Calculations on an O atom (bonded to 2 In and 1 Ga; 2.69 Å from the defect) at an O vacancy (charge 0; the missing O was bonded to 1 In and 2 Ga; nearest metals Ga at 1.5 Å, In at 1.7 Å, Ga at 2.5 Å, Zn at 3.3 Å and In at 3.4 Å) in low-density a-InGaZnO4 (ρ = 5.53 g/cm³) with r²SCAN (remark: not checked against measurements; a learned potential made the glass; with the core hole its sign may differ) yield an initial-state O 1s core-level binding energy shift relative to the O average in the defect-free film of 0.06 eV and an O 1s binding energy shift without final-state effects, relative to the same atom in the absence of the defect of -0.33 eV.